DFT results

rhombohedral Mg2HfSnO6 (R3), neutral Sn on the Hf site, calculated in a cell of 40 atoms
functional: rev-vdW-DF2
calculated largest E_g near the Fermi energy: 3.508 eV
calculated gap between the highest occupied and lowest unoccupied levels: 3.508 eV

orthorhombic Nb5Ru3 (Cmmm)
functional: PBEsol
DOS within ~0.4 eV of E_F: 0.823 states/eV per atom

Sc2Co3Si (P63/mmc), (10-10) surface, 4.3 Å film
functional: HSE06
remark: doubtful: it includes the strain energy of another functional's geometry
E_surf: 1.16 J/m²

monoclinic Cd3HgSn2Si2P8 (C2)
functional: r2SCAN
E_mix (ref. Hg2SnSiP4 and Cd2SnSiP4, both Ama2): 0.528 meV/atom

rhombohedral TiHf2NbC4 (11-20) (R3m), 8.0 Å thick
functional: HSEsol
workfunction: 3.73 eV

Mg2Pd10Al3Ga (Amm2)
functional: r2SCAN
volume: 14.8 Å³/atom

tetragonal Nb2MoGa2 (100) (P4/mbm), 10.1 Å thick
functional: HISS
remark: doubtful: it includes the strain energy of another functional's geometry
E_surf: 2.90 J/m²

tetragonal Mg2Pt6B (P4/mmm), neutral missing Pt atom (14-fold site), calculated in a cell of 36 atoms
functional: HSE06
DOS within ~0.4 eV of E_F: 0.398 states/eV per atom

trigonal PtCu2Al2 (11-20) (P3m1), 4.1 Å thick
functional: HSE06
remark: doubtful: it includes the strain energy of another functional's geometry
E_surf: 1.38 J/m²

orthorhombic InAl2As3 (100) (Cmc21), 12.3 Å thick
functional: WC
ionization energy: 5.25 eV

monoclinic CoVS3 (P21/m), neutral missing S atom (4-fold site), calculated in a cell of 30 atoms
functional: rVV10
remark: doubtful
DOS within ~0.4 eV of E_F: 0.648 states/eV per atom
spin polarization near the Fermi level: 3.34 %
total spin moment m_s of the cell: 0.926 μ_B
maximum atom-resolved spin moment: 0.644 μ_B

rhombohedral CdSnO3, neutral C in an interstitial position, 40-atom simulation cell, with respect to the elemental phases
functional: PBEsol
formation enthalpy: 5.06 eV